Simulation summary

Within HLE17, Cs3NbSeTe3 in R3m is found to have a hole mass (harmonic mean over directions) of 1.637 m_e.